Crystal & Symmetry & System & Theory & Calculated band gap [eV] \\
\hline
Hf3Cr2C4N & R3m & - & DFT-HSE06 & 0.0 \\
C9H3Cl2NO2S & C2/c & under 4.5 GPa & HSE06+D3 & 3.6 \\